Ba3MoO6 (R-3), F substituting for O (site 1 of 2), 1 in 24
functional: HISS
calculated largest E$_{g}$ near the Fermi energy: 2.194 eV
M$_{tot}$ per cell: 1 Bohr magnetons
maximum site-projected spin moment: 0.541 Bohr magnetons